{"compound": "TmTlTe2", "space_group": "R-3m, no. 166", "system": "carriers: electrons", "method": "full matrix elements in PBEsol, on HSE06's bands", "full-matrix-element electron mobility [cm² V⁻¹ s⁻¹]": 52}
{"compound": "BiTbO3", "space_group": "R-3, no. 148", "system": "carriers: electrons", "method": "full matrix elements in PBEsol, on HSE06's bands", "full-matrix-element electron mobility [cm² V⁻¹ s⁻¹]": 42}
{"compound": "ZnMgGeO4", "space_group": "Imma, no. 74", "system": "carriers: electrons", "method": "full matrix elements in PBEsol, on HSE06's bands", "full-matrix-element electron mobility [cm² V⁻¹ s⁻¹]": 220}
{"compound": "GeO2", "space_group": "Pa-3, no. 205", "system": "carriers: electrons", "method": "full matrix elements in PBEsol, on HSE06's bands", "full-matrix-element electron mobility [cm² V⁻¹ s⁻¹]": 630}
{"compound": "Ga3InO6", "space_group": "R3, no. 146", "system": "carriers: electrons", "method": "full matrix elements in PBEsol, on HSE06's bands", "full-matrix-element electron mobility [cm² V⁻¹ s⁻¹]": 380}
{"compound": "NaSbTe2", "space_group": "R-3m, no. 166", "system": "carriers: electrons", "method": "full matrix elements in PBEsol, on HSE06's bands", "full-matrix-element electron mobility [cm² V⁻¹ s⁻¹]": 410}
{"compound": "Ga2ZnGeAs4", "space_group": "I-42m, no. 121", "system": "carriers: electrons", "method": "full matrix elements in PBEsol, on HSE06's bands", "full-matrix-element electron mobility [cm² V⁻¹ s⁻¹]": 16000}
{"compound": "alpha-PbO2-type SnO2", "space_group": "Pbcn", "system": "carriers: electrons", "method": "full matrix elements in PBEsol, on HSE06's bands", "full-matrix-element electron mobility [cm² V⁻¹ s⁻¹]": 400}
{"compound": "ZnCdPrKS4", "space_group": "P3m1, no. 156", "system": "carriers: electrons", "method": "full matrix elements in PBEsol, on HSE06's bands", "full-matrix-element electron mobility [cm² V⁻¹ s⁻¹]": 37}
{"compound": "CaGeO3 perovskite", "space_group": "Pnma, no. 62", "system": "carriers: electrons", "method": "full matrix elements in PBEsol, on HSE06's bands", "full-matrix-element electron mobility [cm² V⁻¹ s⁻¹]": 140}
{"compound": "ZB GaAs", "system": "carriers: electrons", "method": "full matrix elements in PBEsol, on HSE06's bands", "full-matrix-element electron mobility [cm² V⁻¹ s⁻¹]": 13000}
{"compound": "GaGeO2N", "space_group": "C2/m, no. 12", "system": "carriers: electrons", "method": "full matrix elements in PBEsol, on HSE06's bands", "full-matrix-element electron mobility [cm² V⁻¹ s⁻¹]": 540}
{"compound": "SnAl2ZnAs4", "space_group": "I-42m, no. 121", "system": "carriers: electrons", "method": "full matrix elements in PBEsol, on HSE06's bands", "full-matrix-element electron mobility [cm² V⁻¹ s⁻¹]": 1500}
{"compound": "KRhTe2", "space_group": "R-3m", "system": "carriers: electrons", "method": "full matrix elements in PBEsol, on HSE06's bands", "full-matrix-element electron mobility [cm² V⁻¹ s⁻¹]": 810}
{"compound": "InS", "space_group": "R3m, no. 160", "system": "carriers: electrons", "method": "full matrix elements in PBEsol, on HSE06's bands", "full-matrix-element electron mobility [cm² V⁻¹ s⁻¹]": 770}
{"compound": "BeZn2HgSe4", "space_group": "I-4, no. 82", "system": "carriers: electrons", "method": "full matrix elements in PBEsol, on HSE06's bands", "full-matrix-element electron mobility [cm² V⁻¹ s⁻¹]": 620}